Within r²SCAN+rVV10, anatase TiO2 with 1 Ga for Ti and 1 Sb for Ti in 8 formula units (lowest arrangement found, stress-free, space group P-42m) (remark: not checked against measurements) is found to have a mean distance between titanium and its coordinating neighbours of 1.948 Å, a CN_eff(Ti) of 5.9, a mean distance between gallium and its coordinating neighbours of 1.960 Å, a CN_eff(Ga) of 5.9, a mean distance between antimony and its coordinating neighbours of 1.975 Å and a CN_eff(Sb) of 6.

interstitial H near the interface of Al2O3 on As-terminated In0.5Ga0.5As(001) (in In0.5Ga0.5As at a distance of 1.6 Å from its lower As-terminated (001) interface with Al2O3 (no. 2), 1-fold As-coordinated at q = +1, 1-fold at q = -1) was studied in DFT (r2SCAN) (remark: one site in one model; not converged with the cell's size; the same calculation in HSE06 missed its lab check), where its U_eff = E(q+1) + E(q−1) − 2E(q) at q = 0 equals -0.03 eV.

the gas-phase EI fragmentation pathway FeOF + e⁻ → FeF + O⁺ + 2e⁻ was studied in ωB97M-V//ωB97X-D3(BJ) (remark: not checked against measurements; a ground state's spin is unsure), where its thermodynamic threshold (T = 0 K) equals 18.03 eV.

Ru(10-15): cyclo[C(CH2CH3)CH2CH2CH2CHCH]* → cyclo[C(CH2CH3)CH2CH2CHCHCH]* + H* was studied in optB88-vdW//rev-vdW-DF2 (remark: not checked against measurements), where its reaction energy E_rxn, non-interacting separate adsorbates equals -0.31 eV.

Within LAK + Boltzmann transport with a constant relaxation time, CaNi4B (space group P6/mmm) (relaxed using the r2SCAN functional) (remark: the same calculation in r2SCAN missed its lab check on Hall coefficients for a constant mean free path) is found to have a 295 K ordinary Hall coeff. (low field, B along a, − for electrons, + for holes) of -4.34 ×10⁻¹⁰ m³/C, an ordinary weak-field Hall coefficient at 295 K with the field along the c axis (negative for electron-like carriers) of 0.544 ×10⁻¹⁰ m³/C and a low-field ordinary Hall constant at 295 K, averaged over field directions (positive if hole-like) of -2.71 ×10⁻¹⁰ m³/C.

One impact of a neutral 25 eV Ar atom on Si(100)-2×1 fully covered by Br-Si-Si-Br dimers (incident along the normal, aimed at a point 0.1 Å from the highest Si atom, on a line that passes 0.77 Å from Br 2.1 Å above the top and 0.10 Å from Si at the top, slab at 0 K, depths below the host's highest atom, negative above it) was studied in r²SCAN molecular dynamics (remark: one trajectory, not a mean), where its potential energy gain after 1.2 fs equals -0.01 eV, its potential energy gain after 7.1 fs equals 0.04 eV, its potential energy gain after 13 fs equals 0.73 eV, its potential energy gain after 19.2 fs equals 5.05 eV, its potential energy gain after 26.9 fs equals 14.56 eV and its potential energy gain after 28.7 fs equals 13.59 eV.

Within HSE06 + transition-state theory with a kT/h prefactor, a •C≡C3 dangling-bond defect centered on a top-layer Si site near the SiO2/4H-SiC{0001} interface (model 4) (0.9 Å into the 4H-SiC from interface 1, the Si face, (0001), of 4H-SiC against SiO2, total charge 0, reaction: C• + HCl → C-Cl + H) (remark: one path at one site in one model; not checked against measurements) is found to have a common logarithm of the forward rate coefficient in s⁻¹, with zero-point correction, at 125 °C of -2.9, a common logarithm of the forward rate coefficient in s⁻¹, with zero-point correction, at 400 °C of 3.8, a log10 kr (s⁻¹, ZPE-corrected, T = 125 °C) of 9.8 and a log10 kr (s⁻¹, ZPE-corrected, T = 400 °C) of 11.3.

CaPd2As2 (space group I4/mmm) (relaxed using the r2SCAN functional) was studied in LAK + Boltzmann transport with a constant relaxation time (remark: the same calculation in r2SCAN missed its lab check on Hall coefficients for a constant mean free path), where its 295 K ordinary Hall coeff. (low field, B along a, − for electrons, + for holes) equals -0.586 ×10⁻¹⁰ m³/C, its ordinary weak-field Hall coefficient at 295 K with the field along the c axis (negative for electron-like carriers) equals -0.182 ×10⁻¹⁰ m³/C and its low-field ordinary Hall constant at 295 K, averaged over field directions (positive if hole-like) equals -0.451 ×10⁻¹⁰ m³/C.

Within r²SCAN-D4//ωB97X-D3(BJ), the gas-phase dissociative ionization e⁻ + Si(OEt)4 → Si(OEt)3⁺ + OEt + 2 e⁻ (remark: not checked against measurements; a structure keeps a stray imaginary mode) is found to have a thermodynamic threshold (T = 0 K) of 10.86 eV.

Within DFT (r2SCAN), an O atom (bonded to 2 In and 2 Zn; 2.61 Å from the defect) at an O vacancy holding two H (charge 0; as two H on metals; the missing O was bonded to 1 In, 1 Ga and 2 Zn; nearest metals In at 1.9 Å, Ga at 2.0 Å, Zn at 2.1 Å, Zn at 2.2 Å and Zn at 3.6 Å) in amorphous indium gallium zinc oxide with an atomic ratio of In:Ga:Zn = 2:1:1 (remark: such values missed their lab check; a learned potential made the glass) is found to have a ¹⁷O quadrupolar coupling constant C_Q of -2.43 MHz and an electric field gradient asymmetry parameter of 0.59.

Within DFT (r2SCAN), a freestanding (111) thin film (t = 0.73 nm) of molybdenum (space group Im-3m) (8-atomic-layer slab, ordered Cl adsorption on the top side at a coverage of 5.8 × 10¹⁴ atoms/cm²) is found to have a Cl height above the topmost atom of the film of 1.61 Å and a smallest Cl adatom–Mo nearest-neighbour separation of 2.46 Å.

Within PBEsol on r²SCAN+rVV10 geometries, a shorted FeCAP made of (111)-oriented Pca21 Hf0.5Zr0.5O2 and Ru(0001) electrodes (6 cation planes thick, ordered alloy, hcp Ru strained to fit the film, abrupt single-domain model, polarization counted from cubic fluorite, with 1/2 O removed and 1/2 F added for each outermost cation at its top interface, at the bottom electrode) (remark: the same calculation in r2SCAN+rVV10 missed its lab check; includes any change in the interface's bonding) is found to have a change in electron Schottky barrier height on polarization reversal (P away from minus toward the electrode) of -0.24 eV.

One triplet O2 molecule in densified amorphous SiO2 was studied in PBE0-D3(BJ) on r²SCAN+rVV10 geometries (remark: not checked against measurements; the glass is a bond-switching model; the search can miss sites where the gas takes an electron or reacts), where its binding energy at the deepest site in the host (free gas as zero, negative if bound, median across 5 cells) equals 0.03 eV.

Within DD-RSH-CAM, the Fe_Ti defect in anatase titanium dioxide (space group I4_1/amd) (remark: a charge may not be stable; this method missed its lab check) is found to have a most positive thermodynamically stable charge state of 2 e and a lowest stable net charge of -2 e.

Within PBE0-D3(BJ)/SMD//B3LYP-D4, HF-induced splitting of Si(OSiH3)(OH)2-OH (SiO2 model cluster) at its Si–O bond under aqueous conditions (3 added explicit waters, c(etchant) = 1 mol/L, along the associative path) (remark: this method missed its lab check) is found to have a Gibbs free energy of activation ΔG‡ at 25 °C for the greatest climb from the reactants or any previously reached minimum of 56.0 kJ/mol and a lg(k/s⁻¹) per bond from Eyring theory at 25 °C and c(etchant) = 1 mol/L of 3.0.

D022 tantalum trialuminide (space group I4/mmm) (Strukturbericht D0_22) was studied in RPBE + Boltzmann transport (remark: the same calculation in r2SCAN missed its lab check), where its ρph along the a axis at 295 K equals 26.5 μΩ·cm, its phonon-limited electrical resistivity along c at 295 K equals 26.3 μΩ·cm and its phonon-limited electrical resistivity at 295 K, averaged over directions equals 26.4 μΩ·cm.

the decomposition of chemisorbed or physisorbed CH2OH to surface-bound HCHO and H on Al/Co-terminated CoAl(110) was studied in r²SCAN+rVV10//rev-vdW-DF2 (remark: the same calculation in rev-vdW-DF2 missed its lab check; the slab's lower magnetic state isn't used), where its ETS − EIS, with the adsorbed reactant as initial state equals 0.75 eV.

Within ωB97M-V/C-PCM//B3LYP-D4, the aqueous-phase reaction between HCl and In(OH)2(PH2)(H2O) forming PH3 and InCl(OH)2(H2O) (in pure water, 1 M undissociated molecules, continuum solvation only) (remark: checked against only a few measurements) is found to have a ΔrG(25 °C) of -64.1 kJ/mol.

The reaction OH* + EtSH → SEt* + H2O (surface group's replacement) on hydroxylated (010) surface of β-Ga2O3 with terminal and bridging OH densities of 5.8 and 5.8 nm⁻², respectively (in-plane supercell area 1.37 nm²) was studied in transition-state theory on HSE06-D3(BJ)//r²SCAN+rVV10 (remark: not checked against measurements; the products lie above the transition state), where its log₁₀ of the first-order rate constant for reaction from the adsorbed state, in s⁻¹, at 400 °C equals 10.6.

the aqueous equilibrium [Zn(H2O)6]²⁺ + C10H12N2O8⁴⁻ ⇌ [Zn(C10H12N2O8)]²⁻ + 6 H2O (ligand, in any protonation state: ethylenediaminetetraacetate) was studied in ωB97M-V/SMD//B3LYP-D4 with 12 explicit outer waters (remark: this method missed its lab check; the method's mean absolute error on like measurements is 1.8 log units), where its log₁₀ K_bind (25 °C) equals 30.1 and its standard reaction free energy ΔG° at 25 °C equals -171.9 kJ/mol.

Within r²SCAN with semicore states, an O atom (bonded to 1 In, 1 Ga and 1 Zn at 1.89 to 2.09 Å) in reduced-density amorphous InGaZnO4 (ρ = 4.75 g cm⁻³) (quenched, defect-free, sample ID 6) (remark: such values missed their lab check; a learned potential made the glass) is found to have a ¹⁷O quadrupolar coupling constant C_Q of 4.14 MHz.

Within PBE0-D3(BJ)//ωB97X-D3(BJ), the gas-phase dissociative ionization e⁻ + Si(NEt2)(OMe)2 → Si(NEt2)(OMe)⁺ + OCH3 + 2 e⁻ (remark: not checked against measurements) is found to have a thermodynamic threshold (T = 0 K) of 10.37 eV.

Within harmonic transition-state theory on RPBE//rev-vdW-DF2, the surface step NbCl2* + H* ⟶ NbCl* + HCl* on NbSi2(10-12) terminated by Si is found to have a common logarithm of the rate constant of the back reaction in s⁻¹ per site, at 300 °C and unit coverages of 9.6.

Within transition-state theory with Eckart tunneling on PW6B95-D3(BJ)//ωB97X-D3(BJ), the gas-phase silylation ZrCl4 + SiH4 → Zr(SiH3)Cl3 + HCl (remark: not checked against measurements) is found to have a log10(k∞/cm³ molecule⁻¹ s⁻¹) at 100 °C of -39.4, a log10(k∞/cm³ molecule⁻¹ s⁻¹) at 200 °C of -33.6, a log10(k∞/cm³ molecule⁻¹ s⁻¹) at 300 °C of -29.8 and a log10(k∞/cm³ molecule⁻¹ s⁻¹) at 400 °C of -27.0.

Within rev-vdW-DF2, SiF adlayer on the Si-terminated Mo5Si3 (110) facet (slab cell with a surface area of 1.01 nm²) (remark: lies above a mixture of thinner and denser layers in rev-vdW-DF2) is found to have a Φ at 6.0 adsorbates per nm² of 5.80 eV and a mean net charge per adsorbate from Bader analysis, coverage 6.0 per nm² of -0.05 e.

the gas-phase EI fragmentation pathway TiClBr + e⁻ → TiBr + Cl⁺ + 2e⁻ was studied in CCSD(T)//ωB97X-D3(BJ) (remark: not checked against measurements), where its thermodynamic threshold (T = 0 K) equals 18.05 eV.

Tris(dimethylamino)(methyl)silane adsorbed on clean (100) surface of TiN (in-plane cell area 1.16 nm²) was studied in transition-state theory on rev-vdW-DF2//r²SCAN+rVV10 (remark: not checked against measurements), where its Arrhenius activation energy for molecular desorption (250 °C) equals 0.87 eV, its log10 of the molecular desorption rate constant in s⁻¹ at 150 °C equals 10.8 and its log10 of the molecular desorption rate constant in s⁻¹ at 250 °C equals 12.8.

A nearest-neighbor N_i–N_i pair in monoclinic hafnium oxide (space group P2_1/c) (charge -1, spin 1/2, about Ci symmetry, nucleus: Hf with 7 O at 2.04 to 2.28 Å and 1 N at 2.43 Å, 2.43 Å from the atom with the most spin, mean of 2 alike) was studied in hybrid DFT (HSE06) (remark: hardly checked against measurements for such a metal; the orbital term is left out, and may be large; the isotropic part lacks core polarization), where its hafnium-177 hyperfine interaction tensor eigenvalue closest to zero equals 20.0 MHz, its intermediate-magnitude principal value of the ¹⁷⁷Hf hyperfine tensor equals 21.0 MHz and its largest-magnitude principal value of the ¹⁷⁷Hf hyperfine tensor equals 29.0 MHz.

Within a collision-limit estimate on r²SCAN-D4//PBE0-D3(BJ), the gas-phase reaction PH2Cl → PH2 + Cl (remark: not checked against measurements) is found to have an upper-limit estimate of log10(k∞ / s⁻¹) at T = 200 °C of -19.0, an upper-limit estimate of log10(k∞ / s⁻¹) at T = 300 °C of -12.8 and an upper-limit estimate of log10(k∞ / s⁻¹) at T = 400 °C of -8.5.

Within r²SCAN on r²SCAN+rVV10 geometries, the reaction Al-N + HCl → Al-Cl + H-N of one molecule with one Al-N bond in AlN (amorphous) (one typical site with d(Al–N) = 1.9 Å, CN(attacked Al) = 4 N, CN(leaving N) = 4 Al, ∠Al–N–Al = 112°, 116° and 121° to this bond) (remark: the same calculation in r2SCAN+rVV10 missed its lab check on reaction energies; a learned potential made the glass; other bonds change too; the search is unsure in glasses with a metal; the molecule falls apart with no barrier; the attacked bond doesn't fully break) is found to have a reaction energy ΔE referenced to the isolated molecule and the bare glass, negative if favorable of 2.87 eV.

Within CCSD(T)//ωB97X-D3(BJ), the gas-phase dissociative electron attachment e⁻ + SiH2(NMe2)2 → SiH(NMe2)2⁻ + H (remark: not checked against measurements) is found to have a thermodynamic threshold (T = 0 K) of 2.86 eV.

the aqueous cleavage of the In-As bond of InCl2(H2O)-AsH2 (a cluster model of InAs) by HBr (3 further explicit waters, etchant at 1 mol/L, its parts already together, a path on which the metal first binds the new group) was studied in ωB97M-V/SMD//B3LYP-D4 (remark: this method missed its lab check; the change with temperature is unreliable; the metal has fewer neighbors than in many solids, so may react far more easily than its film; the metal may hold too few waters; ωB97M-V's barriers on metals are below measured ones), where its Gibbs free energy of activation ΔG‡ at 80 °C for the greatest climb from the reactants or any previously reached minimum equals 51.1 kJ/mol and its log₁₀(k_TST/s⁻¹) per bond (80 °C, [preassociated etchant] = 1 M) equals 5.3.